Computed values

TiTaN (titanium tantalum nitride) in Cmmm, (100) face, 10.5 Å film | GGA-PBE | nearest-neighbor distance averaged over all atoms 2.087 Å | height difference between the highest and lowest nuclei in the film 9.605 Å | shortest interatomic distance 2.005 Å